Computed values

Compound, Symmetry, Functional, Result
Ga4Sb2O9, Pbam, r2SCAN shifted to the HSE06 gap, n_a(589 nm) 2.01; refractive index at 589 nm for light polarized along b 2.05; refractive index at 589 nm for light polarized along c 2.03
thallium strontium vanadium fluoride Tl2SrV3F12, C2/m, r2SCAN+U, calculated VBM-to-CBM gap of the insulating spin channel 1.81 eV
Ac2MgFeO6, C2/m, r2SCAN+U shifted to the HSE06 gap, n(589 nm) for E ⊥ bc 1.82; refractive index at 589 nm for light polarized along b 2.86; refractive index at 589 nm for light polarized along c 2.98
yttrium copper tungsten oxide YCuW2O8, P2/c, r2SCAN meta-GGA, electric field gradient (EFG) V_zz at yttrium nuclei 6.82 ×10²¹ V/m²; η_Q(Y) 0.87; electric field gradient (EFG) V_zz at copper nuclei 2.62 ×10²¹ V/m²; η_Q(Cu) 0.67; magnitude of C_Q(Cu) 13.9 MHz; highest nuclear quadrupole resonance frequency of copper 7.46 MHz